IrCo<sub>2</sub>Ni intermetallic in Pmmm, orthorhombic, +2.4% shear strain between [010] and [001] | DFT-PBE (remark: not the ground state) | total magnetic moment per atom 1.0 μB/atom
barium strontium manganese oxide Ba<sub>3</sub>SrMn<sub>4</sub>O<sub>12</sub> in P-3m1, trigonal | rSCAN (remark: not the ground state) | total magnetic moment per atom 0.6 μB/atom
vanadium tin selenide VSnSe<sub>4</sub> in P2/m, monoclinic, on the lattice of VSnS4 | DFT (LDA) | total magnetic moment per atom 0.0 μB/atom
lanthanum neodymium oxide LaNdO<sub>3</sub> in P3m1, trigonal, +0.8% biaxial strain in the (0001) plane | DFT (LDA) | total magnetic moment per atom 0.6 μB/atom
Mg4MnO5 in I4/mmm | DFT-PBEsol | total magnetic moment per atom 0.5 μB/atom
manganese zinc sulfide MnZnS<sub>2</sub> in Cm, monoclinic, +1.5% biaxial strain in the (010) plane | RPBE | total magnetic moment per atom 0.0 μB/atom
MnFePd<sub>6</sub> intermetallic in Fm-3m, cubic, +3% biaxial strain in the (001) plane | DFT (r2SCAN) | total magnetic moment per atom 1.2 μB/atom
La2TiMnS6 in Fm-3m | DFT-PBE | total magnetic moment per atom 0.3 μB/atom